Q: What does DFT (PBE) give for In$_{4}$GaAl$_{2}$P$_{7}$ in R3m?
A: The cell parameter a is 4.074 angstrom, the c-axis lattice parameter is 70.04 angstrom, the mass density is 3.958 g/cm³ and the mean NN distance is 2.457 angstrom.